Simulation summary

formula, symmetry, system, theory, remark, minimum He-Ru distance [Å], minimum He-O distance [Å], He–vacancy distance (vacancy on the nearest ideal O site) [Å]
RuO2, P42/mnm, "He trapped at a vacancy of O, He next to 3 Ru and 1 O", r²SCAN, "run without spin, though r2SCAN would give the crystal moments", 2.06, 2.59, 0.13